First-principles data

With HLE16, we obtain for the (001) ReTl2Cl2Br4 surface (space group No. 12) (17.7 Å thin film) (remark: not the ground state) a largest spin moment on one atom of 2.539 μB. With DFT (PBEsol), we obtain for Zr2MnIn2S6 (space group No. 12) (remark: not the ground state; doubtful: the moment doesn't fit the electron count, so bands are partly filled on this k-mesh) a largest spin moment on one atom of 4.105 μB.